DFT results

- molybdenum digermanide (P6_222, #180): rSCAN reflectance at 589 nm 55.37 %, extinction coefficient at 589 nm 2.833, refractive index at 193 nm 2.062, extinction coefficient at 193 nm 3.584